[HSE06] BaGa4Pt3 (space group P4/mmm): theoretical band-gap energy = 0.00 eV
[OFR2] Ti2NbSi2 (space group P4/mbm), +3% uniaxial strain along [110], other dimensions held: theoretical band-gap energy = 0.00 eV